When NaInHfF₆ (P312) ((101̄0) plane strained biaxially by +2%) is calculated with r2SCAN, the mean atomic volume is 18.4 Å³/atom.
We ran PBEsol on Mn₂Ni₂Al₇ (C2/m) and found that its mean atomic volume is 13.3 Å³/atom.
We ran r2SCAN on Ta₄AlW₅ (P4/mmm) ((100) plane strained biaxially by -1.2%) and found that its mean atomic volume is 16.3 Å³/atom.
When CaRhCl6 (R-3) is calculated with r2SCAN, the mean atomic volume is 23.9 Å³/atom.